Simulation summary

compound; system; method; remark; result
bare θ-TaN(0001), ending in Ta; S atom (bonded to 3 Ta of the surface) of reacted EtSH (split into C2H5 (on Ta), S (on Ta) and H (on Ta)), coverage = 1.12/nm2; RPBE ΔSCF on r2SCAN+rVV10 geometries; "not checked against measurements; the surface is metastable, as it has a lower form; other products may be lower"; core-level S 2p3/2 binding-energy shift (relative to S bonded to H and C in gaseous EtSH, after adding the adsorbate-free surface's work function) -2.65 eV
clean, dimerized Si₀.₅Ge₀.₅(100) with p(2x2) dimer buckling; S atom (bonded to H and C, and to Si of the surface) of intact adsorbed EtSH, coverage = 0.82/nm2; PBEsol ΔSCF on r2SCAN+rVV10 geometries; "not checked against measurements; one random arrangement of the alloy"; S 2p3/2 core-level shift (CLS) referenced to S bonded to H and C in gas-phase C2H5SH -0.26 eV
pristine anatase TiO₂(101); "S atom (bonded to H and C, and to Ti of the surface; donating an H bond to O) of intact adsorbed BuSH, coverage = 0.86/nm2"; HSE06 ΔSCF on r2SCAN+rVV10 geometries; not checked against measurements; core-level S 2p3/2 binding-energy shift (relative to S bonded to H and C in gaseous BuSH) -0.10 eV
hydroxylated monoclinic HfO₂(1̄11) slab carrying 2.3 terminal OH groups, 2.3 bridging OH groups and 2.3 H₂O molecules per square nanometer of surface; S atom (bonded to H and C, and to Hf of the surface) of intact adsorbed EtSH, coverage = 0.76/nm2; HSE06 ΔSCF on r2SCAN+rVV10 geometries; not checked against measurements; S 2p3/2 core-level shift (CLS) referenced to S bonded to H and C in gas-phase C2H5SH -0.42 eV
clean (010) face of orthorhombic NiSi (Pnma, shortest axis b); "S atom (in C4H9S; bonded to C, and to 2 Si of the surface) of reacted BuSH (split into C4H9S (on Si) and H (on Si)), coverage = 0.89/nm2"; RPBE ΔSCF on r2SCAN+rVV10 geometries; "not checked against measurements; the thin slab distorts; the surface is metastable, as it has a lower form; other products may be lower"; core-level S 2p3/2 binding-energy shift (relative to S bonded to H and C in gaseous BuSH, after adding the adsorbate-free surface's work function) -1.74 eV
hydroxyl-covered α-Al₂O₃(11̄02) bearing 4.1 bridging and 4.1 terminal OH per nm²; "S atom (in SH; bonded to H, and to Al of the surface; accepting an H bond from O) of reacted H2S (split into SH (on Al) and H (on O)), coverage = 0.82/nm2"; HSE06 ΔSCF on r2SCAN+rVV10 geometries; "not checked against measurements; other products may be lower"; S 2p3/2 XPS peak shift in binding energy, referenced to S with 2 bonded H neighbours in H₂S vapour -3.52 eV
bare Ge(100) in the p(2×2) buckled-dimer reconstruction; "S atom (in SH; bonded to H, and to Ge of the surface) of the adsorbed product of the step H2S → SH* + H* (H2S dissociates at a bond to H), coverage = 0.78/nm2"; r2SCAN ΔSCF on r2SCAN+rVV10 geometries; "not checked against measurements; the product may have lower forms"; "S 2p3/2 XPS peak shift in binding energy, referenced to S with 2 bonded H neighbours in H₂S vapour -3.44 eV; S 2p3/2 BE shift, initial-state part (reference: S bonded to 2 H in gas-phase H₂S) -0.18 eV; screening contribution to the S 2p3/2 binding energy shift with respect to S bound to 2 H atoms in gaseous H₂S -3.26 eV"
ZrO₂(1̄11) (monoclinic, hydroxylated, bridging OH at 4.5 nm⁻²); S atom (bonded to 3 O and C) of intact adsorbed MeSO3H, coverage = 0.75/nm2; HSE06 ΔSCF on r2SCAN+rVV10 geometries; "not checked against measurements; at best metastable, as a reacted form is lower; a bond of the surface opens"; ΔBE(S 2p3/2) vs. S bonded to 3 O and C in CH3SO3H(g) -1.29 eV